Calculations on an ordered monolayer of the thiol C6HF5S (R-SH → RS* + ½ H2, R = pentafluorophenyl) on clean tantalum (110) surface (3.26 molecules/nm², 2 per cell) with r2SCAN+rVV10 on rev-vdW-DF2 geometries (remark: this kind of calculation missed its lab check; such changes were mostly too negative; a ring has leant over, and binds through its carbons) yield a work-function modification Δϕ due to the coating of 0.30 eV.
Calculations on a Hf atom (bonded to H and 4 Cl) of intact adsorbed HfCl4 on β-Si3N4(0001) with 6.0 Si-H and 6.0 NH per nm² (adsorbed at a surface density of 0.67 × 10¹⁴ per cm²) with HSE06 ΔSCF on r2SCAN+rVV10 geometries (remark: not checked against measurements; less sure, as electrons probably drifted into a level that the hole pulls down; less sure for a transition metal in a compound) yield a Hf 4f7/2 BE shift from Hf with 4 bonded Cl neighbors in HfCl4 vapor of -1.58 eV.
With DD-PBE0 on HSE06 geometries, we obtain for Ta on Al's site in wurtzite AlN in P63mc (charge -1, spin 3/2, about Cs symmetry, nucleus: Ta with 5 N at 2.08 to 2.79 Å, part of the defect and with the most spin) (remark: transition-metal guests' couplings missed their lab check; sensitive to the k-mesh; much of the isotropic part may be the PAW potential's error; the PAW potential made test molecules' isotropic parts too large; rough, as it's sensitive to the k-mesh; the orbital term is left out, and may be large; the isotropic part lacks core polarization) an isotropic hyperfine coupling constant of ¹⁸¹Ta of -132 MHz.
Calculations on the reaction Ru(C2H5)Cp(CO)2* → Ru(C2H4)Cp(CO)2* + H* on CO-precovered Ru(10-15) (8.9 nm⁻²) (supercell area of 1.69 nm²) with harmonic transition-state theory on RPBE//rev-vdW-DF2 (remark: any barrier to entering the layer is left out; may be too fast, as any rise to the separated fragments isn't counted) yield a log10(sr) at 300 °C, with sr the reactive sticking coefficient without blocking by the layer of -37.2.
With DFT-r2SCAN, we obtain for an unsupported nanowire of diameter 1.21 nm with its axis along [110], made of OsAl in No. 221 (36 atoms per unit cell, composition Al18Os18) (remark: not checked against measurements; magnetic here, unlike the bulk, perhaps spuriously) an excess energy with respect to bulk at 0 K of 0.833 eV atom⁻¹ and an excess energy per unit nominal surface area at 0 K of 2.99 J/m2.
Calculations on a Ga atom (bonded to 5 O; 3.86 Å from the defect) at an O vacancy (charge +2; the missing O was bonded to 3 Ga; nearest metals Ga at 1.6 Å, Ga at 2.3 Å, Ga at 3.0 Å, Ga at 3.2 Å and Ga at 3.3 Å) in amorphous In-Ga-Zn-O (In:Ga:Zn = 1:4:1) with DFT-r2SCAN (remark: such values missed their lab check; a learned potential made the glass; includes a lasting rearrangement of the glass) yield a ⁷¹Ga quadrupolar coupling constant C_Q of 22.5 MHz and an asymmetry parameter η of the electric field gradient tensor of 0.54.
With rev-vdW-DF2, we obtain for the band of the Al-O stretch of OH bonded to Al and In (mixed with the symmetric Al-C stretch of CH3 bonded to Al; 2 modes per cell) at the reacting site after the step O-H* + AlMe3 → O-AlMe2* + CH4 on amorphous InGaZnO4 surface carrying 6.9 × 10¹⁴ OH/cm² (1.2 nm² surface cell) (remark: one small patch, and a learned potential made the glass; the product may have lower forms) a mean length of the bonds involved in the stretch of 1.878 Å.
With r2SCAN+rVV10, we obtain for Se-site O (O_Se) in ordered GeSe0.75S0.25 in No. 2 (alloy with ordered site occupancy, 2i crystallographic site with 3 adjacent germanium atoms, 2.56 Å away on average) (remark: this charge state isn't settled) a Bader charge of the O atom in charge state -2 of -1.29 e.
Calculations on an O vacancy in amorphous In-Ga-Sn-Zn oxide (In:Ga:Sn:Zn = 2:1:1:2) (mean over sites) with DD-PBE0 (remark: a learned potential made the glass; not checked against measurements; only 11 of 24 sites gave a value; in r2SCAN it would probably ionise first at most sites; a larger cell would probably lower r2SCAN's barrier at most sites) yield an Em,min for one vacancy hop, q = 0 of 2.00 eV.
With r2SCAN+rVV10, we obtain for Y-doped wurtzite ZnO with Y on 12.5% of cation sites and charge-compensating vacancies on 6.25% of cation sites (0 GPa, one Zn39Y6O48 quasirandom supercell, lowest of the unconstrained ferroelectric switching paths found, 48 formula units) (remark: not checked against measurements) a ferroelectric switching barrier of 63.7 meV per formula unit.
With HSE06 on r2SCAN geometries, we obtain for a Ga atom (bonded to 4 O; 2.54 Å from the defect) at an O vacancy (charge +2; the missing O was bonded to 2 In, 1 Ga and 1 Zn; nearest metals In at 2.1 Å, Zn at 2.3 Å, Ga at 2.5 Å, In at 2.7 Å and In at 3.4 Å) in amorphous In-Ga-Zn-O (In:Ga:Zn = 4:2:3) (remark: such values missed their lab check; a learned potential made the glass) a ⁷¹Ga quadrupolar coupling constant C_Q of -29.5 MHz.
With PBE0-D3(BJ)/SMD//B3LYP-D4, we obtain for the aqueous cleavage of the Ge-Ge bond of Ge(OH)-Ge at a corner of a ten-atom cage cut from germanium and capped with H, as on a (111) face (a cluster model of germanium) by OH⁻ (3 further explicit waters, etchant at 1 mol/L, direct path with no adduct) (remark: this method missed its lab check; ωB97M-V's barriers for Ge and SiGe are far above those from measured etch rates) a Gibbs energy of activation at 25 °C taken as the largest increase from the reactants or any preceding minimum of 92.5 kJ/mol and a common logarithm of the transition-state theory (TST) rate per bond per second in 1 molar etchant at 25 °C of -3.4.